DFT results

[RPBE//rev-vdW-DF2] the reaction (CH3)2NNH2* → N(CH3)2* + NH2* on Ru(0001) precovered with 9.8 NH per nm², 1.02 nm² cell (remark: the layer rearranges into a higher form than its reference, and a lower one may exist; it binds differently on the clean surface): coverage-induced shift of the transition-state energy from its clean-surface value, both relative to the gas phase = 1.92 eV